crystal, space group, system, functional, remark, result
Y₃Au₂Ag₃, "P6̄2m, #189", "(101̄0) facet, slab thickness = 6.4 Å", TM, doubtful: it includes the strain energy of another functional's geometry, surface energy 1.57 J/m²
hexagonal TiB₂, -, "Pb at the Ti position (Pb_Ti), with 12.5% lead", PBEsol+DMFT, -, largest lasting moment of a d shell in the paramagnet 0.091 μB; largest instantaneous moment of a d shell 1.563 μB
Ir₄BiSb₃Se₄, "R3, #146", -, TASK, -, median energy of the optical transitions 3.943 eV
Ti2SnO6, P-31m, -, rigid-ion Morse (force field), -, shear modulus (Hill average) 121.2 GPa; Young's modulus (Hill average) 305.2 GPa; elastic constant C11 391.6 GPa; elastic constant C12 143.2 GPa; elastic constant C13 133.3 GPa; elastic constant C33 310.4 GPa
SnSi₃CGe₃, "Pmm2, #25", "neutral Ge-on-Sn antisite (Ge_Sn), pure-element reservoirs, 32-atom supercell", HSE06 hybrid DFT, doubtful: it includes the strain energy of another functional's geometry, formation energy -0.57 eV
Fe₆Co, "R3̄m, #166", "(0001) facet, slab thickness = 17.0 Å", BEEF-vdW, doubtful: it includes the strain energy of another functional's geometry, surface energy 2.75 J/m²
SrCuSi3, I4mm, "Ge substituting for Si (5-fold site), 1 in 27", MACE-MPA-0 (machine-learned potential), -, substitution energy -0.05 eV
Sr₂MgBi₂, "Cmc2₁, #36", "(110) facet, slab thickness = 9.4 Å", r2SCAN meta-GGA, -, theoretical band gap 0.78 eV
YbPb, "P4/mmm, #123", -, GGA-PBEsol, doubtful, density of states within about 0.2 eV of the Fermi level 1.170 states/eV per atom; mean Fermi velocity 3.538 10⁵ m/s
NbMo₂, "Fd3̄m, #227", -, optB88-vdW, doubtful: it includes the strain energy of another functional's geometry, formation energy 0.11 eV per atom
KBiSeTe, R3m, -, HSE06 hybrid DFT, doubtful, hole mass (harmonic mean over directions) 1.602 m_e
ordered Hg₀.₄Zn₀.₆Se, "Cm, #8", "neutral Se-on-Hg antisite (Se_Hg) (site 2 of 2), supercell of 30 atoms", SG4, -, theoretical widest gap near the Fermi level 0.454 eV; theoretical gap between filled and empty levels 0.454 eV
1T-SiTe₂, "P3̄m1, #164", "C at the Si position (C_Si), 1 out of 9", SevenNet-l3i5 (machine-learned potential), doubtful: it includes the strain energy of another functional's geometry, substitution energy 3.33 eV
Pd8SbSe2, C2/m, "(100) surface, 13.9 Å film", GGA-PBEsol, -, work function 4.77 eV
LaScC, Pmmn, -, HSE06 hybrid DFT, doubtful: it includes the strain energy of another functional's geometry, formation energy -0.40 eV per atom
Sr₂Ni₃, -, "(110) slab, about 9 Å thick, with calcium in place of the outermost strontium", GGA-PBEsol, -, work function 3.22 eV
KTlO₂, "R3̄m, #166", "H at the O position (H_O), 1 out of 26", r2SCAN meta-GGA, -, lattice constant a 3.467 Å; lattice constant c 18.29 Å; mean distance from the doped site to its 3 nearest neighbours 2.376 Å; change in volume per atom 0.990 %
NbTeBr₃, "P2/c, #13", "neutral missing Nb atom (V_Nb), supercell of 40 atoms", r2SCAN+D3(BJ), -, mean outward shift of the defect site's first shell of neighbours -0.022 Å; largest shift of a host atom 0.923 Å
Pb₈Cd₂SeS₅Te₄, "Cm, #8", -, HSE06 hybrid DFT, "doubtful: the cells may differ in a second way, such as a distortion that only some of them made, so their differences needn't come from the stated change", energy of mixing from Pb4CdSe3Te2 and Pb4CdS3Te2 in the R-3m structure -2.085 meV/atom
Co₃Ni₂Cu₂, "R3m, #160", -, PET-OMat-S (machine-learned potential), -, formation energy 0.04 eV per atom
V₂Al₃, "P4₁32, #213", "(110) facet, slab thickness = 9.4 Å", WC, -, density of states within about 0.2 eV of the Fermi level 0.840 states/eV per atom
TiTa3NbC4, Cm, -, r2SCAN meta-GGA, -, mean distance from Nb to its 5 nearest neighbours 2.213 Å; mean distance from Ta to its 5 nearest neighbours 2.203 Å
ZrCu3, C2/m, -, MVS, -, density of states within about 0.4 eV of the Fermi level 0.838 states/eV per atom
YFePdSi₂, "I4̄m2, #119", "(100) facet, slab thickness = 7.9 Å", HSE06 hybrid DFT, doubtful, work function 4.17 eV